* dissociative electron ionisation of an isolated AsF₂ molecule into AsF⁺, atomic fluorine and 2 outgoing electrons: ωB97M-V//ωB97X-D3(BJ) (remark: not checked against measurements) thermodynamic threshold (T = 0 K) 13.81 eV